Task: estimate the PBEsol result for NaAgCl2 (sodium silver chloride) [Pmmn] ((2,2) superlattice).
Answer: bulk modulus 37 GPa

Q: What does PET-OMat-S (machine-learned potential) give for MnFeCoNi [Pmmm] (2 + 2 superlattice)?
A: The bulk modulus is 152 GPa.

Task: estimate the PBE+D3(BJ) result for Hf2S2TeSe [P3m1] ((1,1) superlattice).
Answer: bulk modulus 35 GPa

Task: estimate the PET-OMAD-S (machine-learned potential) result for Ta6SnSb (tantalum tin antimonide) [F4_132] ((2,2) superlattice).
Answer: bulk modulus 184 GPa